We ran HISS on a Ga vacancy near the interface of HfO2 on GaAs(110) (1.1 Å into the GaAs from interface 2, the lower (110) face of GaAs against HfO2, at a site bonded to 3 As + 1 O) (remark: one site in one model; includes a wider rearrangement of the stack; the defect moves or rebonds away from this site; not converged with the cell's size; the same calculation in HSE06 missed its lab check) and found that its effective correlation energy U (charge -1) is 1.51 eV and its effective correlation energy U (charge -2) is -1.29 eV. We ran DFT-HSE06 on interstitial H near the interface of SiO2 on the polar faces of 4H-SiC (model 3) (2.0 Å into the amorphous SiO2 from interface 2, the C face, (000-1), of 4H-SiC against SiO2, bonded to 1 C at charge +1, bonded to 1 C at charge -1) (remark: one site in one model; includes a wider rearrangement of the stack; its rebonding leaves an atom further out short of a bond; the H stays a proton, with its electrons on the stack's own atoms; its depth differs with its charge; this method missed its lab check) and found that its effective correlation energy U (charge 0) is -1.16 eV.